Computed values

A neutral O interstitial in Ca3Mg3In8 in C2/m (28-atom cell, from the pure elements) was studied in GAM (remark: doubtful: it includes the strain energy of another functional's geometry), where its ΔE_f equals -3.35 eV.
Neutral antisite niobium on the scandium sublattice (Nb_{Sc}) in Sc2AlNbO7 in #8 (pure-element reservoirs, 33-atom supercell) was studied in HSE06, where its ΔE_f equals 4.44 eV.
A neutral Hf vacancy in HfZr2MoC4 in R3m (32-atom cell, from the pure elements) was studied in HSE06 (remark: doubtful: it includes the strain energy of another functional's geometry), where its ΔE_f equals 8.75 eV.
A neutral Si vacancy (site 4 of 6) in SnSi6 in C2/m (42-atom cell, Sn-rich) was studied in PBEsol, where its ΔE_f equals 3.33 eV.
Within BLYP, a neutral Au interstitial in SrAu2AgZn2 in P-3m1 (36-atom cell, from the pure elements) (remark: doubtful: it includes the strain energy of another functional's geometry) is found to have a ΔE_f of 1.11 eV.
Within r²SCAN+SOC, a neutral interstitial lithium atom (Li_{i}) in ordered Si3.5Ge1.5C2 in #1 (pure-element reservoirs, 28-atom supercell) (remark: doubtful: it includes the strain energy of another functional's geometry) is found to have a ΔE_f of 1.01 eV.
Within PBEsol, neutral antisite sodium on the lithium sublattice (Na_{Li}) in K2NaLiTe2 in #115 (pure-element reservoirs, 48-atom supercell) is found to have a ΔE_f of 0.16 eV.
A neutral hafnium vacancy (V_{Hf}) (next to 3 C and 1 N) in Hf8C3N2 in #12 (pure-element reservoirs, 26-atom supercell) was studied in PET-OMAD-S (machine-learned potential), where its ΔE_f equals 4.96 eV.
Within MACE-MPA-0 (machine-learned potential), neutral antisite magnesium on the zinc sublattice (Mg_{Zn}) (site 2 of 7) in MgZn7S7Te in #1 (pure-element reservoirs, 32-atom supercell) is found to have a ΔE_f of -1.08 eV.
Neutral antisite rhodium on the titanium sublattice (Rh_{Ti}) in TiWRh3Co3 in #115 (pure-element reservoirs, 32-atom supercell) was studied in r²SCAN, where its ΔE_f equals 3.41 eV.
Within HSE06, a neutral palladium vacancy (V_{Pd}) (next to 4 Cr and 8 Pd) in MgCrPd6 in #123 (pure-element reservoirs, 32-atom supercell) (remark: doubtful: it includes the strain energy of another functional's geometry) is found to have a ΔE_f of 1.28 eV.
Within r²SCAN+SOC, a neutral nitrogen vacancy (V_{N}) (site 1 of 2) in Nb8CN3 in #164 (pure-element reservoirs, 48-atom supercell) is found to have a ΔE_f of 3.41 eV.
Within r²SCAN, a neutral molybdenum vacancy (V_{Mo}) in Rb2MoBr5I in #107 (pure-element reservoirs, 36-atom supercell) is found to have a ΔE_f of 3.57 eV.
A neutral copper vacancy (V_{Cu}) (site 1 of 3) in CoNiCu3Al5 in #99 (pure-element reservoirs, 40-atom supercell) was studied in r²SCAN+rVV10, where its ΔE_f equals 0.45 eV.
A neutral Ni vacancy (next to 4 Mn and 8 Ni) in MnFeNi6 in P4/mmm (32-atom cell, from the pure elements) was studied in optPBE-vdW (remark: doubtful: it includes the strain energy of another functional's geometry), where its ΔE_f equals 1.47 eV.
Within PBEsol, a neutral selenium vacancy (V_{Se}) (site 2 of 2) in ordered CdSe0.75Te0.25 in #38 (pure-element reservoirs, 32-atom supercell) is found to have a ΔE_f of 2.53 eV.
Within PET-MAD-S 1.6 (machine-learned potential), neutral antisite vanadium on the gold sublattice in Nb2VAu2 in #139 (pure-element reservoirs, 25-atom supercell) is found to have a ΔE_f of 1.00 eV.
Within r²SCAN+D3(BJ)-ATM, a neutral native titanium interstitial (Ti_{i}) in Ti2Pd2InSb in #43 (pure-element reservoirs, 24-atom supercell) (remark: doubtful: it includes the strain energy of another functional's geometry) is found to have a ΔE_f of 0.22 eV.
Within HSE06, a neutral lanthanum vacancy (V_{La}) (next to 2 As and 4 Se) in La2AsSe in #59 (pure-element reservoirs, 32-atom supercell) (remark: doubtful: it includes the strain energy of another functional's geometry) is found to have a ΔE_f of 3.11 eV.
Within r²SCAN+rVV10, a neutral Pd-on-Bi antisite in Pd3Bi2S2 in I213 (28-atom cell, from the pure elements) (remark: doubtful: it includes the strain energy of another functional's geometry) is found to have a ΔE_f of 1.33 eV.
Neutral antisite hafnium on the antimony sublattice (Hf_{Sb}) in Hf5CuSb3 in #193 (pure-element reservoirs, 36-atom supercell) was studied in r²SCAN+D3(BJ)-ATM (remark: doubtful: it includes the strain energy of another functional's geometry), where its ΔE_f equals 1.91 eV.
Within r²SCAN, a neutral gallium vacancy (V_{Ga}) in LaPdGa2Al4 in #123 (pure-element reservoirs, 32-atom supercell) (remark: doubtful) is found to have a ΔE_f of 1.90 eV.
Within r²SCAN, a neutral cobalt vacancy (V_{Co}) in HfCoAs in #62 (pure-element reservoirs, 24-atom supercell) is found to have a ΔE_f of 0.52 eV.
A neutral silicon vacancy (V_{Si}) (next to 4 Si) in a sheet of Si2Te (24-atom supercell, Si-rich conditions) was studied in r²SCAN, where its ΔE_f equals 2.60 eV.